Computed values

DD-PBE0 predicts that oxygen vacancy, low-density amorphous InGaZnO₄, 4.75 g/cc (Δμ = 0 relative to ½O₂, E_F = CBM, sample 2 with 168 atoms) (remark: a learned potential made the glass; not checked against measurements) has a formation energy at the most stable site in charge state +2 of 4.49 eV and a formation energy at the most stable site in charge state 0 of 2.62 eV.